With r2SCAN+rVV10, we obtain for K2Cu3S2F (R-3m) an atomic volume of 21.4 Å³/atom.
Calculations on LaSi3N5 (P2_12_12_1) with r²SCAN yield an atomic volume of 11.9 Å³/atom.
With r2SCAN+rVV10, we obtain for CsInO2 (I-42d) an atomic volume of 20.5 Å³/atom.
With r2SCANh, we obtain for Cs3Hf3Ge3SbO16 (R3m) an atomic volume of 21.0 Å³/atom.
With r2SCAN+rVV10, we obtain for CdI (P-3m1) an atomic volume of 37.1 Å³/atom.
Calculations on Rb10Pt9S14 (R3m) with r²SCAN yield an atomic volume of 28.2 Å³/atom.
Calculations on BaTiHO2 (P4/mbm) with r²SCAN yield an atomic volume of 13.0 Å³/atom.
With r²SCAN, we obtain for SrLa2C6 (P21) an atomic volume of 16.8 Å³/atom.
Calculations on La2BiV3O12 (C2/c) with r²SCAN yield an atomic volume of 13.2 Å³/atom.
With HSE06+D3, we obtain for GeSe2 (Ibam) an atomic volume of 27.4 Å³/atom.
Calculations on GaTi3N2 (P6_3/mmc) with r²SCAN yield an atomic volume of 11.8 Å³/atom.
Calculations on Ba2AgO4 (I4/mmm) with r2SCANh yield an atomic volume of 16.0 Å³/atom.